Computed values

With HSE06, we obtain for Mg2Cd2STe3 (Cm) a calculated bandgap of 2.05 eV. With HSE06, we obtain for the (110) surface of lautite (CuAsS) (Pnma) (5.3 Å film) a calculated bandgap of 0.93 eV. Calculations on orthorhombic BaCa2Au2 (Cmc21, #36) with HSE06 yield a calculated bandgap of 0.00 eV. Calculations on triclinic Au2GeBi2 (P-1, #2) with PBEsol yield a calculated bandgap of 0.00 eV. With HSEsol, we obtain for the (110) surface of Sc5AuAl4 (P4/mmm) (7.1 Å film) a calculated bandgap of 0.00 eV. With HSE12s, we obtain for the (010) surface of In3GaNAs3 (Cm) (8.1 Å film) a calculated bandgap of 1.37 eV. Calculations on tetragonal IrCoGe4 (P4/mmm, #123) with r2SCAN yield a calculated bandgap of 0.00 eV. With r2SCAN+SOC, we obtain for the monoclinic HfTi4C2N3 (001) surface (C2/m, #12) (19.3-Å-thick slab) a calculated bandgap of 0.00 eV.